oxygen vacancy (V_O) close to the interface between amorphous Al2O3 and amorphous InGaZn4O7, 6.4 Å into the amorphous InGaZn4O7 from interface 1 / r²SCAN (remark: one site in one model; shallow levels aren't counted; a lower structure may be missing) / stable charge with the Fermi level at the VBM of amorphous InGaZn4O7 2 e / stable charge with the Fermi level at the CBM of amorphous InGaZn4O7 0.00 e